DFT results

Q: What does DFT-HSE06 give for a single Cl-for-O substitution in amorphous-phase InGaZnO4 (O site with d(O–Zn) = 1.96 Å and d(O–In) = 2.03, 2.08 Å in the defect-free cell) (remark: a learned potential made the glass; not checked against measurements; one site in one model)?
A: The Fermi level, counted upwards from the conduction band minimum, at which the ion takes two electrons and parts into a neutral O vacancy and a distant ion (charge +1) is 0.16 eV.